Relaxed structures from a DFT study of S on O's site next to a vacancy of O in SiO2 (P3221)

They can include metastable forms, forms that only their symmetry keeps from distorting, and reference structures, such as a clean host or a free molecule. Many lattices were held, and may come from another functional. Learned potentials proposed many of the starting structures, and made any amorphous part.

A supercell with the defect (94 O, 1 S and 48 Si atoms, charge -1, net moment 1 μB), relaxed in HSE06:
143
Lattice="-12.2981 4.2602 0 -2.4596 -12.7805 0 7.3788 4.2602 10.8321" pbc="T T T"
Si -8.551 -6.271 0.004
Si -11.022 -2.039 0.016
Si -6.066 -1.984 0.005
Si -8.565 2.264 0.001
O -4.653 -10.085 0.603
O -7.09 -6.054 0.641
O -11.974 -6.042 0.593
O -2.174 -6.012 0.648
O -9.568 -1.79 0.663
O -4.625 -1.725 0.654
O -12.004 2.403 0.659
O -7.137 2.553 0.673
O -4.683 1.792 1.05
O -4.626 -6.754 1.146
O -2.182 -2.598 1.058
O -7.087 -2.5 1.144
O -9.551 1.686 1.136
O -9.541 -6.774 1.172
O -12.035 -2.524 1.173
S -2.182 -11.63 1.456
Si -1.198 -6.551 1.818
Si -11.009 -6.529 1.793
Si -6.066 -6.497 1.807
Si -8.534 -2.27 1.804
Si -3.547 -2.144 1.79
Si -10.988 1.929 1.817
Si -6.085 2.027 1.78
Si -4.12 -10.873 2.005
O -1.748 -7.931 2.428
O -6.601 0.647 2.435
O -11.501 -7.902 2.472
O -6.571 -7.841 2.527
O -9.044 -3.647 2.459
O -11.508 0.543 2.45
O -4.096 -3.456 2.553
O -3.275 -0.916 2.76
O -10.939 -5.39 2.939
O -5.956 -5.311 2.892
O -5.969 3.132 2.947
O -3.777 -9.59 2.998
O -1.109 -5.438 2.988
O 1.457 -1.251 3.006
O -8.433 -1.152 2.962
Si -2.369 0.24 3.532
Si -2.706 -8.565 3.575
Si -7.521 -8.518 3.641
Si -9.997 -4.269 3.602
Si -0.17 -4.287 3.615
Si -5.046 -4.196 3.612
Si -7.498 -0.009 3.602
Si -9.955 4.208 3.624
O -1.074 -3.111 4.227
O -8.498 -7.398 4.266
O -3.542 -7.363 4.254
O -10.926 -3.129 4.256
O -6.043 -3.135 4.294
O -8.462 1.084 4.279
O -3.545 1.136 4.297
O 1.42 1.02 4.376
O -1.738 -9.233 4.689
O -6.54 -0.618 4.75
O -8.959 3.601 4.746
O -9.066 -4.895 4.761
O -4.13 -4.865 4.758
O 0.758 -4.901 4.786
O -1.765 -0.624 4.84
O -4.18 3.638 4.834
Si -8.561 -6.275 5.417
Si 1.292 -6.276 5.422
Si -3.615 -6.247 5.399
Si -6.06 -1.995 5.432
Si -1.171 -1.984 5.391
Si -8.517 2.217 5.425
Si -3.623 2.243 5.438
Si 1.273 2.228 5.42
O -2.158 -6.02 6.041
O 0.301 -1.739 6.02
O -7.105 -6.052 6.064
O -9.554 -1.773 6.069
O -4.602 -1.81 6.078
O -7.069 2.407 6.094
O -2.183 2.538 6.108
O 2.714 2.556 6.078
O 0.29 -6.776 6.582
O -4.621 -6.739 6.561
O -2.117 -2.565 6.576
O -7.084 -2.455 6.587
O 2.744 -2.496 6.574
O -4.602 1.726 6.622
O 0.279 1.776 6.608
O -7.121 6.036 6.572
Si -6.076 -6.531 7.21
Si -1.17 -6.519 7.209
Si -8.54 -2.252 7.231
Si -3.569 -2.307 7.212
Si 1.281 -2.234 7.192
Si -1.177 2.015 7.246
Si 3.728 2.039 7.221
Si -6.056 1.943 7.258
O -4.058 -3.712 7.84
O 0.732 -3.607 7.826
O -1.684 -7.9 7.855
O -9.025 -3.65 7.864
O -6.552 0.573 7.945
O -1.685 0.637 7.903
O 3.22 0.651 7.859
O -4.088 4.853 7.861
O -6.013 -5.396 8.356
O -1.125 -5.385 8.352
O 3.808 -5.39 8.385
O -3.504 -1.187 8.375
O 1.36 -1.119 8.361
O -5.998 3.103 8.379
O -1.095 3.129 8.414
O 3.826 3.151 8.383
Si 2.33 -8.511 9.032
Si -5.057 -4.259 8.982
Si -0.199 -4.231 8.984
Si -2.616 -0.021 9.039
Si 2.299 0.012 9.017
Si -5.042 4.233 9.006
Si -0.148 4.271 9.028
Si -7.543 -0.028 9.075
O -5.937 -3.025 9.513
O -1.135 -3.1 9.646
O -5.968 5.398 9.604
O 1.422 -7.344 9.653
O 3.834 -3.106 9.658
O -3.579 1.092 9.696
O 1.378 1.154 9.679
O -1.068 5.433 9.653
O 0.738 -4.843 10.126
O -4.21 -4.883 10.208
O -1.679 -0.616 10.213
O 3.234 -0.621 10.169
O -4.137 3.603 10.183
O 5.715 3.605 10.172
O 0.784 3.655 10.191
O -6.677 -0.663 10.278
Si 1.306 -6.197 10.793
Si -6.082 -2.064 10.819
Si 3.756 -1.997 10.822
Si 6.234 2.215 10.798
